First-principles data

| crystal | symmetry | theory | remark | result |
|---|---|---|---|---|
| K5Th4Ir12Si12 | Cmmm | r2SCAN+rVV10 | - | total magnetic moment per atom 0.00 μ_B/atom |
| Ni5Ga2C | Cmm2 | r²SCAN | the magnetic order is undecided | maximum local magnetic moment 0.16 Bohr magnetons; μ$_{0M}$ 0.02 T; modulus of the electron spin polarization P(E$_{F}$) 4 %; E(lowest non-FM order) − E(FM) 0.0 meV per magnetic atom |
| BaNaO$_{6}$TaTi (210) | F-43m | r²SCAN | - | E$_{surf}$ 1.29 J m⁻² |
| lithium strontium germanate (Li$_{2}$SrGeO$_{4}$) | I-42m | r²SCAN | - | ρ$_{calc}$ 4.22 g/cm^3; E$_{compound}$ − E$_{competing}$ phases 6 meV/atom; cohesive energy of the solid 4.96 eV/atom |
| Ge$_{2}$Y$_{3}$ | R-3 | PBEsol | - | total magnetic moment per atom 0.00 μ_B/atom |
| Bi$_{3}$Ga$_{2}$IrO$_{9}$ | P-3 | HSE06+D3 | - | E$_{f}$ -1.26 eV/atom |
| Cd$_{4}$GeMg$_{4}$Se$_{16}$Zn$_{7}$ | P-4 | HSEsol | - | calculated electronic band gap E$_{g}$ with SOC included 0.73 eV; ρ$_{calc}$ 4.85 g/cm^3; E$_{compound}$ − E$_{competing}$ phases 57 meV/atom |
| STe$_{3}$Ti$_{2}$ | P-3m1 | r2SCAN+rVV10 | - | total magnetic moment per atom 0.00 μ_B/atom |
| OScTi$_{2}$ (001) | P4/nmm | r²SCAN | - | E$_{surf}$ 1.11 J m⁻² |
| FeNiSn | Cmcm | r²SCAN | - | total magnetic moment per atom 0.00 μ_B/atom |
| Nb$_{2}$S | P4/nmm | r2SCAN+D4, harmonic | - | lowest zone-center optical phonon frequency from r2SCAN (imaginary modes shown as negative) 70 1/cm; highest zone-centre mode frequency from r²SCAN, neglecting LO–TO splitting 319 1/cm; minimum r2SCAN phonon frequency at cell-doubling zone-boundary points (negative if imaginary) 37 1/cm; r2SCAN most negative phonon frequency (0 if no imaginary modes) 0 1/cm; highest r2SCAN phonon frequency 346 1/cm; average phonon frequency ⟨ω⟩ calculated with r2SCAN 209 1/cm |
| Ga$_{2}$O$_{5}$Si | Pnnm | HSE06 | - | calculated electronic band gap 5.40 eV |